Computed values

We ran r²SCAN on K2MnCl4Br2 [I4/mmm] and found that its energy of formation is -1.6 eV per atom.
When L21 NbCo2Sn is calculated with GGA-PBEsol, the energy of formation is -0.2 eV per atom.
We ran HSE06 on Ba2AuN [#166] and found that its energy of formation is -0.5 eV per atom.
When Hf2IrAl3 [#166] is calculated with HSE06 (remark: doubtful: it includes the strain energy of another functional's geometry), the energy of formation is -0.8 eV per atom.
We ran LDA on LaFeGa5 [#123] (remark: not the ground state; doubtful) and found that its energy of formation is -0.4 eV per atom.
When Ca2Bi2AlBO8 [#8] is calculated with r²SCAN+D3(BJ) (remark: doubtful: it includes the strain energy of another functional's geometry), the energy of formation is -2.4 eV per atom.
When MgLaMn2Al [#119] is calculated with GGA-PBEsol, the energy of formation is 0.2 eV per atom.
We ran GGA-PBEsol on ordered Zr2Se0.5S0.5 [#187] and found that its energy of formation is -1.0 eV per atom.
When Ag2MgGeTe4 [#82] is calculated with PET-MAD-S 1.6 (machine-learned potential), the energy of formation is -0.3 eV per atom.
We ran optB88-vdW on HfTi2S6 [#148] and found that its energy of formation is -1.7 eV per atom.
When Na2AuH5 [#107] is calculated with r²SCAN, the energy of formation is -0.2 eV per atom.
We ran GGA-PBEsol on ScGaWO6 [#163] and found that its energy of formation is -2.4 eV per atom.
We ran r²SCAN+D3(BJ) on Pt2Te3S [P-3m1] and found that its energy of formation is -0.4 eV per atom.
When AuGeP [P3m1] is calculated with SOGGA, the energy of formation is 0.0 eV per atom.
We ran GGA-PBEsol on Sn2Si5Ge [Pm] and found that its energy of formation is 0.1 eV per atom.
We ran r²SCAN on AgGaSn2 [P4/mmm] and found that its energy of formation is 0.2 eV per atom.
When BiSb3S4Te2 [Cm] is calculated with HSE06+D3(BJ), the energy of formation is -0.3 eV per atom.
When Sc2Co3Pt [#166] is calculated with WC (remark: doubtful: it includes the strain energy of another functional's geometry), the energy of formation is -0.6 eV per atom.
When Hg2ZnSeTe2 [#44] is calculated with PET-OMAD-S (machine-learned potential), the energy of formation is -0.3 eV per atom.
When ZnAs2 [#98] is calculated with GGA-PBEsol, the energy of formation is -0.1 eV per atom. Measurements on ZnAs2 (P21/c) find a formation enthalpy of -7.6 kcal/mol (298 K).
We ran GGA-PBEsol on Y3Sc2InN6 [#65] and found that its energy of formation is -1.5 eV per atom.
We ran LDA on LiSrSb [#129] and found that its energy of formation is -1.0 eV per atom.
When MoSiGe [#153] is calculated with r²SCAN, the energy of formation is -0.2 eV per atom.
When Fe2Ni3Au [#123] is calculated with rev-vdW-DF2 (remark: doubtful: it includes the strain energy of another functional's geometry), the energy of formation is 0.0 eV per atom.